With LAK on r2SCAN geometries, we obtain for a Ga atom (bonded to 4 O; 3.48 Å from the defect) at an O vacancy holding one H (charge -1; as H on metal; the missing O was bonded to 2 In and 1 Ga; nearest metals Zn at 1.7 Å, In at 2.0 Å, In at 2.5 Å, Zn at 3.0 Å and Ga at 3.5 Å) in a-InGaZnO4 obtained at a quenching rate of 270 K ps⁻¹ (remark: such values missed their lab check; a learned potential made the glass; it may ionize in a larger cell; metals trap two of the electrons, and in HSE06 such forms are almost never as stable as charge +1) a ⁷¹Ga quadrupole coupling C_Q (eQV_zz/h) of 19.3 MHz.
With LAK on r2SCAN geometries, we obtain for a Ga atom (bonded to 5 O; 2.96 Å from the defect) at interstitial H (charge -1; as H on metal; nearest metals Ga at 1.6 Å, Ga at 2.4 Å, Ga at 2.6 Å, Ga at 2.9 Å and Ga at 2.9 Å) in amorphous Ga2O3 (remark: such values missed their lab check; a learned potential made the glass; the structure isn't a minimum in HSE06; usually not the lowest form at this charge) a ⁷¹Ga quadrupole coupling C_Q (eQV_zz/h) of 5.8 MHz.